We ran HSE06, on the structure from r2SCAN, of the electrons alone, at long wavelengths on YCrWO6 [P312] and found that its birefringence is 0.205 and its refractive index is 2.093. We ran r2SCANh, of the electrons alone, at long wavelengths on hexagonal ZnSnS<sub>2</sub> [P6<sub>3</sub>mc] and found that its birefringence is 0.039 and its refractive index is 2.720. We ran r2SCAN, of the electrons alone, at long wavelengths on triclinic ordered W<sub>0.5</sub>Mo<sub>0.5</sub>O<sub>3</sub> [P-1] and found that its birefringence is 0.366 and its refractive index is 2.324. When trigonal ordered MgTe<sub>0.75</sub>S<sub>0.25</sub> [P3m1] is calculated with r2SCAN, of the electrons alone, at long wavelengths, the birefringence is 0.023 and the refractive index is 2.180. When monoclinic BeAlF<sub>5</sub> [C2/c] is calculated with r2SCAN, of the electrons alone, at long wavelengths, the birefringence is 0.006 and the refractive index is 1.371. We ran r2SCAN+U, of the electrons alone, at long wavelengths on NbVO5 [P4/n] and found that its birefringence is 0.298 and its refractive index is 2.242. When cubic Pb<sub>4</sub>PoTe<sub>3</sub> [Pm-3m] is calculated with r2SCAN, of the electrons alone, at long wavelengths, the birefringence is 0.000 and the refractive index is 5.122. When tetragonal LaGaN<sub>2</sub> [I-42d] is calculated with r2SCAN, of the electrons alone, at long wavelengths, the birefringence is 0.259 and the refractive index is 2.727. We ran PBE0, of the electrons alone, at long wavelengths on LaZrSbO6 [P312] and found that its birefringence is 0.120 and its refractive index is 1.907. When zinc-blende gallium monophosphide is calculated with HSE06+D3, of the electrons alone, at long wavelengths, the birefringence is 0.000 and the refractive index is 2.964. In experiments on it, the refractive index is 3.2 (optical region). We ran PBE0, of the electrons alone, at long wavelengths on rhombohedral alite (C3S) and found that its birefringence is 0.000 and its refractive index is 1.701. In experiments on it, the size of the birefringence is 0.006 (hatrurite, at 589 nm, approximate value, natural mineral) and the refractive index is 1.716 (hexagonal, at 589 nm, along c). When BiNbO4 [Pnna] is calculated with r2SCANh, of the electrons alone, at long wavelengths, the birefringence is 0.065 and the refractive index is 2.287. We ran r2SCAN, of the electrons alone, at long wavelengths on tetragonal KNa<sub>2</sub>PO<sub>4</sub> [P-42<sub>1</sub>c] and found that its birefringence is 0.005 and its refractive index is 1.516. We ran HSE06, of the electrons alone, at long wavelengths on GeSiB2As4O13 [P1] and found that its birefringence is 0.148 and its refractive index is 1.544. We ran r2SCAN, of the electrons alone, at long wavelengths on rhombohedral La<sub>9</sub>Al<sub>5</sub>S<sub>21</sub> [R3] and found that its birefringence is 0.044 and its refractive index is 2.464. We ran r2SCAN, of the electrons alone, at long wavelengths on TiSi5O12 [C2] and found that its birefringence is 0.045 and its refractive index is 1.607.